Simulation summary

| compound | symmetry | system | experiment | functional | result |
|---|---|---|---|---|---|
| rock-salt SnTe | Fm-3m | (001) surface, 15.7 Å film | bulk SnTe (NaCl type, Fm-3m): band gap 0.3 eV | DFT-LDA | calculated minimum direct band gap 0.192 eV |
| HfSiC2 | R3m, rhombohedral | (11-20) surface, 11.5 Å film | - | HSE06@PBE | electron affinity χ 2.81 eV |